DFT results

1. α-Al2O3 (0001) (hydroxylated, bridging OH: 15.3 nm⁻²), surface O atom (bonded to 2 Al, and to In of the adsorbate; level with the adsorbate-free surface's top heavy atom; one of 2 alike) beside the adsorbed product of the step O-H* + O-InMe2* → (O)2InMe* + CH4 (earlier: InMe3 binds at O-H and loses Me as CH4), coverage 0.73 × 10¹⁴ cm⁻²: PBEsol ΔSCF on r2SCAN+rVV10 geometries (remark: its lab check passed, but had no case like this; the product may have lower forms) O 1s core ionization energy (relative to the vacuum level of the surface with no adsorbate, calibrated using one experimental peak) 533.74 eV, binding energy offset of the oxygen 1s photoemission peak from the substrate's own peak -0.60 eV
2. hydroxylated monoclinic HfO2(-111) surface (2.3 terminal OH/nm², 2.3 bridging OH/nm²), surface O atom (bonded to 2 Hf; 0.7 Å below the adsorbate-free surface's top heavy atom) beside the adsorbed product of the step O-H* + O-MoO2Cl* → (O)2MoO2* + HCl (earlier: MoO2Cl2 binds at O-H and loses Cl as HCl), coverage 0.76 × 10¹⁴ cm⁻²: r2SCAN ΔSCF on r2SCAN+rVV10 geometries (remark: its lab check passed, but had no case like this; the product may have lower forms) O 1s core ionization energy (relative to the vacuum level of the surface with no adsorbate, calibrated using one experimental peak) 534.21 eV, binding energy offset of the oxygen 1s photoemission peak from the substrate's own peak -0.99 eV, initial-state term of ΔEB(O 1s) relative to the substrate line -1.04 eV, final-state term of ΔEB(O 1s) relative to the substrate peak 0.05 eV
3. dehydrated amorphous SiO2 with strained, exposed Si sites and 1.4 free OH/nm², O atom (bonded to C; one of 2 alike) of intact adsorbed CoCp(CO)2, coverage 0.69 × 10¹⁴ cm⁻²: r2SCAN ΔSCF on r2SCAN+rVV10 geometries (remark: its lab check passed, but had no case like this; one small patch, and a learned potential made the glass; the surface is metastable, as it has a lower form; at best metastable, as a reacted form is lower) O 1s core ionization energy (relative to the vacuum level of the surface with no adsorbate, calibrated using one experimental peak) 540.12 eV, binding energy offset of the oxygen 1s photoemission peak from the substrate's own peak 1.95 eV, initial-state term of ΔEB(O 1s) relative to the substrate line 2.56 eV, final-state term of ΔEB(O 1s) relative to the substrate peak -0.61 eV
4. hydroxylated (-111) face of monoclinic-phase ZrO2 bearing 4.5 bridging OH groups per square nanometer, surface O atom (bonded to Zr, and to Al of the adsorbate; accepting an H bond from O; 0.3 Å above the adsorbate-free surface's top heavy atom) beside the adsorbed product of the step O-H* + AlMe2Cl → O-AlMeCl* + CH4, coverage 0.75 × 10¹⁴ cm⁻²: HSE06 ΔSCF on r2SCAN+rVV10 geometries (remark: its lab check passed, but had no case like this; the product may have lower forms) O 1s core ionization energy (relative to the vacuum level of the surface with no adsorbate, calibrated using one experimental peak) 534.04 eV, binding energy offset of the oxygen 1s photoemission peak from the substrate's own peak -0.59 eV